Computed values

HfSeTe [P3m1] (+3% isotropic strain within the (0001) plane) was studied in HSE06+D3(BJ), where its computed VBM–CBM gap equals 0.53 eV. Within revTPSS, ScInN₂ [R3̄m] (external pressure of 3 GPa) is found to have a computed smallest direct gap of 2.483 eV. Within PET-MAD-S 1.6 (machine-learned potential), ScCu3Ga2O6 [P-3m1] is found to have a shear modulus (VRH average) of 58.84 GPa, an aggregate Young's modulus Y (VRH) of 157.3 GPa, a single-crystal elastic constant C11 of 232.3 GPa, a single-crystal elastic constant C12 of 86.56 GPa, a single-crystal elastic constant C13 of 102.6 GPa and a single-crystal elastic constant C33 of 467.1 GPa. Cu₂CdSiSe₂Te₂ [C2] was studied in DFT-PBEsol, where its computed VBM–CBM gap equals 0.31 eV. Within r2SCAN0, SrZrV₂O₈ [P3̄m1] is found to have a computed smallest direct gap of 5.772 eV. Si2CGe [P63mc] (-2.25% biaxial strain in the (0001) plane) was studied in DFT (r2SCAN), where its resistivity ρ at 300 K equals 37.3 μΩ cm. Within DFT-PBEsol, ScPtAs [F4̄3m] is found to have a speed of sound (longitudinal, polycrystalline) of 4.610 km/s, a transverse wave speed cT in a polycrystalline solid of 2.299 km/s and a Debye temperature (elastic) of 288.4 K. NiAs-type TiAs [P63/mmc] (at 2 GPa) was studied in DFT (LDA), where its computed VBM–CBM gap equals 0.00 eV. CdBiSbTe [R3m] was studied in DFT-PBEsol, where its minimum optical phonon frequency ω_min at the Γ point (imaginary modes negative) equals 16.71 cm^-1. LiAuSi₂ [P6̄m2] was studied in DFT (LDA), where its mean atomic volume equals 26.6 Å^3/atom. Within DFT-PBEsol, Sn2TiO4 [P-3m1] (remark: doubtful) is found to have an average electron effective mass of 0.83 m_0. Within DFT-PBEsol, stannite copper cadmium tin sulfide [I4̄2m] (+3.6% uniaxial strain parallel to [100]) (remark: without LO-TO splitting) is found to have a highest phonon wavenumber at q = 0 (without LO–TO splitting) of 335 cm^-1.